Calculations on Pd8Cu2Al (C2/m) with r²SCAN yield an imaginary dielectric function ε2 (interband only) at 0.5 eV of 83, an imaginary dielectric function ε2 (interband only) at 0.75 eV of 62, an imaginary dielectric function ε2 (interband only) at 1 eV of 49, an imaginary dielectric function ε2 (interband only) at 1.25 eV of 38, an imaginary dielectric function ε2 (interband only) at 1.5 eV of 29 and an imaginary dielectric function ε2 (interband only) at 2 eV of 19.
Calculations on ordered AgGaSe₁.₅S₀.₅ (C2, monoclinic) with r²SCAN yield a zz component of the S electric-field-gradient tensor in its principal axis system of -9.02 ×10²¹ V/m², an asymmetry parameter η of the S EFG tensor of 0.67, a S quadrupolar coupling constant CQ (absolute value) of 15.1 MHz and a highest S NQR frequency of 8.12 MHz.
With r²SCAN+rVV10, we obtain for MnTe₆Tl₂V₂ (C2/m, monoclinic) an E_f of -0.43 eV/atom.
With r²SCAN, we obtain for Ga₃Ir₄MgY₂ (P4̄m2, tetragonal) a shear modulus of 26.2 GPa, a modulus of elasticity in tension of 74.0 GPa, a Poisson's ratio ν of 0.41, a crystal density of 10.8 g/cm³, a bulk modulus of 137 GPa and a universal elastic anisotropy index of 1.2.
With r²SCAN+U, we obtain for Nb3V(PO4)6 (P1) an opposite-spin valence band edge below the VBM of 1.93 eV and a width of the fully spin-polarized energy window above the CBM of 0.03 eV.
Calculations on LaPd₂Si₂ (I4/mmm, tetragonal) with r²SCAN yield a V/N of 18.3 Å³/atom.
Calculations on AsLa₆Sb₂Te₃ (C2/m, monoclinic) with r²SCAN+rVV10 yield an avg. Bader charge (La) of 1.56 e, an avg. Bader charge (Sb) of -1.70 e, an avg. Bader charge (As) of -1.84 e and an avg. Bader charge (Te) of -1.38 e.
Calculations on Ba₅GaSi₂ (I4/mcm, tetragonal) with r²SCAN yield a N(EF) of 0.49 per eV per atom.